Calculated properties

fluorine migration along a Σ5 [001](310) symmetric tilt grain boundary of bcc-Mo | RPBE (remark: the same calculation in r2SCAN missed its lab check) | fluorine interstitial migration energy in the [001] direction: 0.68 eV | fluorine interstitial migration energy in the [1-30] direction: 0.73 eV